the lead zirconium niobium oxide Pb2ZrNbO6 [R3m, No. 160] was studied in MACE-MPA-0 (machine-learned potential), where its minimum optical phonon frequency ω_min at the Γ point (imaginary modes negative) equals 41.80 cm^-1.